Sc4Ag2InAl in R-3m, (10-10) surface, 5.6 Å film by r2SCAN meta-GGA → workfunction 3.70 eV
(11-20) trigonal LaIrSbO6 surface in P312, trigonal, 10.6-Å-thick slab by r2SCAN meta-GGA → surface energy 1.32 J/m^2
cubic PaO2 in Fm-3m, cubic by r2SCAN meta-GGA → enthalpy of formation -3.83 eV/atom
(100) tetragonal ScRh2Si surface in I4/mmm, tetragonal, 4.1-Å-thick slab by PET-OMAD-S (machine-learned potential) → surface energy 1.40 J/m^2
orthorhombic SiTe in Cmc21, orthorhombic, atomically thin sheet, thickness of 3 layers by r²SCAN+D4 → ionisation energy 4.65 eV
(11-20) trigonal Li2SrSe2 surface in P-3m1, trigonal, 10.7-Å-thick slab by TPSS → CBM depth below vacuum 1.90 eV
hexagonal Sc3ZnAl3Si2 in P-62m, hexagonal by r2SCAN meta-GGA → average DOS within approximately ±0.2 eV of the Fermi level 0.479 states/eV per atom
Sc2RuIr in Fm-3m, (110) surface, 6.7 Å film by TM → average DOS within approximately ±0.2 eV of the Fermi level 0.980 states/eV per atom